Calculated properties

compound, symmetry, functional, remark, result, expt.
NaIn₂NpBr₆, R3, r2SCAN+rVV10 shifted to the HSE06 gap, -, RI (long-wavelength limit) 1.90; ε_∞ 3.61; 589 nm refractive index 1.95; double refraction at long wavelengths 0.008; birefringence at a wavelength of 589 nm 0.006; Abbe number 25, -
Rb₃Na₂Cl₃F₂, I4/mmm, r2SCAN+rVV10 shifted to the HSE06 gap, -, RI (long-wavelength limit) 1.51; ε_∞ 2.28; 589 nm refractive index 1.52; double refraction at long wavelengths 0.001; birefringence at a wavelength of 589 nm 0.001; Abbe number 55, -
Y₄PdO₇, P-1, r2SCAN shifted to the HSE06 gap, -, RI (long-wavelength limit) 2.09; ε_∞ 4.36; 589 nm refractive index 2.15; double refraction at long wavelengths 0.211; birefringence at a wavelength of 589 nm 0.273; Abbe number 21, -
KZn2Br5, P21/m, r2SCAN+rVV10 shifted to the HSE06 gap, -, RI (long-wavelength limit) 1.81; ε_∞ 3.28; 589 nm refractive index 1.85; double refraction at long wavelengths 0.056; birefringence at a wavelength of 589 nm 0.061; Abbe number 31, -
matlockite-type terbium oxychloride, -, r2SCAN shifted to the HSE06 gap, -, RI (long-wavelength limit) 1.98; ε_∞ 3.93; 589 nm refractive index 2.01; double refraction at long wavelengths 0.041; birefringence at a wavelength of 589 nm 0.043; Abbe number 46, -
Na₄CeDy₃S₈, R-3m, r2SCAN shifted to the HSE06 gap, -, RI (long-wavelength limit) 2.06; ε_∞ 4.24; 589 nm refractive index 2.12; double refraction at long wavelengths 0.099; birefringence at a wavelength of 589 nm 0.114; Abbe number 25, -
ZnS₂O₆F₂, P-3, r2SCAN+rVV10 shifted to the HSE06 gap, -, RI (long-wavelength limit) 1.55; ε_∞ 2.41; 589 nm refractive index 1.56; double refraction at long wavelengths 0.061; birefringence at a wavelength of 589 nm 0.064; Abbe number 86, -
La₃O₄At, P4/mmm, r2SCAN shifted to the HSE06 gap with spin–orbit coupling, -, RI (long-wavelength limit) 2.13; ε_∞ 4.55; 589 nm refractive index 2.21; double refraction at long wavelengths 0.120; birefringence at a wavelength of 589 nm 0.145; Abbe number 21, -
Li₂NbCl₆, Pnnm, r2SCAN shifted to the HSE06 gap, -, RI (long-wavelength limit) 1.91; ε_∞ 3.63; 589 nm refractive index 1.92; double refraction at long wavelengths 0.051; birefringence at a wavelength of 589 nm 0.094; direct-transition absorption onset at α = 1 × 10⁴ cm⁻¹ 1.78 eV, -
BaAg₂CuF₆, P2₁/c, r2SCAN shifted to the HSE06 gap, -, RI (long-wavelength limit) 1.61; ε_∞ 2.59; 589 nm refractive index 1.63; double refraction at long wavelengths 0.039; birefringence at a wavelength of 589 nm 0.044; Abbe number 46, -
SrPb₃Se₄, I4/mmm, r2SCAN shifted to the HSE06 gap with spin–orbit coupling, -, RI (long-wavelength limit) 4.00; ε_∞ 16.0; 589 nm refractive index 4.58; double refraction at long wavelengths 0.322; birefringence at a wavelength of 589 nm 0.393; direct-transition absorption onset at α = 1 × 10⁴ cm⁻¹ 0.48 eV, -
Nd₃Au₃Bi₄, I-43d, r2SCAN+rVV10 shifted to the HSE06 gap, 4f levels left out, RI (long-wavelength limit) 5.21; ε_∞ 27.2; 589 nm refractive index 4.71; direct-transition absorption onset at α = 1 × 10⁴ cm⁻¹ 1.08 eV; calculated blueshift of the absorption onset from the bandgap 0.32 eV; direct-transition absorption onset at α = 10 × 10⁴ cm⁻¹ 1.20 eV, -
InAm₂SbO₇, Imma, r2SCAN shifted to the HSE06 gap, -, RI (long-wavelength limit) 2.11; ε_∞ 4.46; 589 nm refractive index 2.28; double refraction at long wavelengths 0.031; birefringence at a wavelength of 589 nm 0.070; direct-transition absorption onset at α = 1 × 10⁴ cm⁻¹ 2.28 eV, -
RbCeCdS₃, Cmcm, r2SCAN+rVV10 shifted to the HSE06 gap, -, RI (long-wavelength limit) 2.01; ε_∞ 4.04; 589 nm refractive index 2.06; double refraction at long wavelengths 0.096; birefringence at a wavelength of 589 nm 0.107; Abbe number 29, -
Na₂Cu(SeO₄)₂, P-1, r2SCAN shifted to the HSE06 gap, -, RI (long-wavelength limit) 1.64; ε_∞ 2.67; 589 nm refractive index 1.65; double refraction at long wavelengths 0.096; birefringence at a wavelength of 589 nm 0.105; Abbe number 46, -
Sr2Ca2Bi2O, I4/mmm, r2SCAN shifted to the HSE06 gap with spin–orbit coupling, -, RI (long-wavelength limit) 2.93; ε_∞ 8.60; 589 nm refractive index 3.36; double refraction at long wavelengths 0.151; birefringence at a wavelength of 589 nm 0.257; direct-transition absorption onset at α = 1 × 10⁴ cm⁻¹ 0.98 eV, -
Pa₂MoO₆, I4/mmm, r2SCAN shifted to the HSE06 gap, -, RI (long-wavelength limit) 3.91; ε_∞ 15.3; 589 nm refractive index 1.81; double refraction at long wavelengths 0.957; birefringence at a wavelength of 589 nm 0.778; direct-transition absorption onset at α = 1 × 10⁴ cm⁻¹ 0.74 eV, -
NaFeO₃, R-3, r2SCAN+U shifted to the HSE06 gap, -, RI (long-wavelength limit) 2.63; ε_∞ 6.91; 589 nm refractive index 3.06; double refraction at long wavelengths 0.413; birefringence at a wavelength of 589 nm 0.640; direct-transition absorption onset at α = 1 × 10⁴ cm⁻¹ 2.73 eV, -
LiSrLaS₃, Pnma, r2SCAN shifted to the HSE06 gap, -, RI (long-wavelength limit) 2.30; ε_∞ 5.30; 589 nm refractive index 2.42; double refraction at long wavelengths 0.034; birefringence at a wavelength of 589 nm 0.049; Abbe number 14, -
CoSbF5, C2/c, r2SCAN+U shifted to the HSE06 gap, -, RI (long-wavelength limit) 1.68; ε_∞ 2.82; 589 nm refractive index 1.71; double refraction at long wavelengths 0.098; birefringence at a wavelength of 589 nm 0.107; Abbe number 37, -
Ba2SrTeO6, Fm-3m, r2SCAN shifted to the HSE06 gap, -, RI (long-wavelength limit) 1.87; ε_∞ 3.49; 589 nm refractive index 1.90; Abbe number 47; direct-transition absorption onset at α = 1 × 10⁴ cm⁻¹ 6.09 eV; calculated blueshift of the absorption onset from the bandgap 0.78 eV, -
rozenite (FeSO₄·4H₂O), -, r2SCAN+U+rVV10 shifted to the HSE06 gap, -, RI (long-wavelength limit) 1.57; ε_∞ 2.47; 589 nm refractive index 1.58; double refraction at long wavelengths 0.019; birefringence at a wavelength of 589 nm 0.019; Abbe number 70, refractive index 1.533 (at 589 nm)
Fr₂KGdAt₆, Fm-3m, r2SCAN+rVV10 shifted to the HSE06 gap, -, RI (long-wavelength limit) 1.90; ε_∞ 3.60; 589 nm refractive index 1.96; Abbe number 20; direct-transition absorption onset at α = 1 × 10⁴ cm⁻¹ 3.61 eV; calculated blueshift of the absorption onset from the bandgap 0.07 eV, -
LiCuPaTe3, Cmcm, r2SCAN+rVV10 shifted to the HSE06 gap, -, RI (long-wavelength limit) 3.41; ε_∞ 11.6; 589 nm refractive index 3.39; double refraction at long wavelengths 1.044; birefringence at a wavelength of 589 nm 1.196; direct-transition absorption onset at α = 1 × 10⁴ cm⁻¹ 0.92 eV, -